Calculated properties

compound, case, method, remark, result
a free-standing (110) film of 7 cation layers cut from polar orthorhombic (Pca21) HfO2, "polar axis c, bare", r²SCAN+rVV10, not checked against measurements, mean bond length of O bound to 2 cations (at the face with the higher vacuum level) 2.00 Å; mean Bader charge of O bound to 2 cations (at the face with the higher vacuum level) -1.27 e; mean bond length of O bound to 3 cations (at the face with the higher vacuum level) 2.15 Å; mean Bader charge of O bound to 3 cations (at the face with the higher vacuum level) -1.32 e
"m-ZrO2 (111) slab in vacuum (P21/c, 8 cation layers)", nothing adsorbed on either face, r²SCAN+rVV10, not checked against measurements, mean bond length of O bound to 2 cations (at the surface) 2.01 Å; mean Bader charge of O bound to 2 cations (at the surface) -1.26 e; mean bond length of O bound to 3 cations (at the surface) 2.16 Å; mean Bader charge of O bound to 3 cations (at the surface) -1.34 e; mean bond length of O bound to 4 cations (at the surface) 2.22 Å; mean Bader charge of O bound to 4 cations (at the surface) -1.35 e
a free-standing (-201) film of 2 cation layers cut from θ (C2/m) Al2O3, "indexed on a 11.8 × 2.9 × 5.6 Å cell, bare", r²SCAN+rVV10, "not checked against measurements; the film left that phase as it relaxed, and what it became depends on the search", mean bond length of O bound to 2 cations (at the face with the higher vacuum level) 1.67 Å; mean Bader charge of O bound to 2 cations (at the face with the higher vacuum level) -1.62 e; mean bond length of O bound to 3 cations (at the face with the higher vacuum level) 1.79 Å; mean Bader charge of O bound to 3 cations (at the face with the higher vacuum level) -1.68 e; mean bond length of O bound to 4 cations (at the face with the higher vacuum level) 1.92 Å; mean Bader charge of O bound to 4 cations (at the face with the higher vacuum level) -1.70 e
free-standing (201) slab of antipolar orthorhombic (Pbca) Hf0.5Zr0.5O2 with 5 cation layers, "indices in the a, b, c = 10.0, 5.2, 5.1 Å setting, Hf/Zr alternating plane by plane, adsorbate-free", r²SCAN+rVV10, not checked against measurements; it may have no barrier to the lower form; only metastable, mean bond length of O bound to 2 cations (at the face with the lower vacuum level) 2.05 Å; mean Bader charge of O bound to 2 cations (at the face with the lower vacuum level) -1.32 e; mean bond length of O bound to 3 cations (at the face with the lower vacuum level) 2.13 Å; mean Bader charge of O bound to 3 cations (at the face with the lower vacuum level) -1.31 e
isolated TiO2(101) slab of 4 cation layers cleaved from bulk anatase (I41/amd), "pristine surfaces, ε_biaxial = -2%", r²SCAN+rVV10, not checked against measurements, mean bond length of O bound to 2 cations (at the surface) 1.82 Å; mean Bader charge of O bound to 2 cations (at the surface) -1.03 e; mean bond length of O bound to 3 cations (at the surface) 1.95 Å; mean Bader charge of O bound to 3 cations (at the surface) -1.21 e
isolated slab of 4 cation layers cleaved from bulk rutile SnO2 (P42/mnm) along the (100) plane, nothing adsorbed on either face, r²SCAN+rVV10, not checked against measurements, mean bond length of O bound to 2 cations (at the surface) 2.00 Å; mean Bader charge of O bound to 2 cations (at the surface) -1.16 e; mean bond length of O bound to 3 cations (at the surface) 2.10 Å; mean Bader charge of O bound to 3 cations (at the surface) -1.27 e